Compound  Space group  Theory  Lowest optical phonon at the zone centre (negative if imaginary) [cm⁻¹]  Electron-phonon coupling constant λ  Electrons' mean free path at 300 K [nm]
NbWIr2  Pmmm  DFT-PBEsol  112.1  0.513  7.874